DFT results

* NbPd₄Pt₂ (P1): r2SCAN ⟨q_Bader⟩(Nb) 1.62 e, ⟨q_Bader⟩(Pd) -0.19 e, ⟨q_Bader⟩(Pt) -0.42 e
* Sr₂Mg₃ (Fdd2): r2SCAN ⟨q_Bader⟩(Sr) 1.20 e, ⟨q_Bader⟩(Mg) -0.80 e